First-principles data

PBEsol+D3(BJ) gives a two-dimensional (2D) nanosheet of CuInS2 a theoretical band gap of 1.4 eV.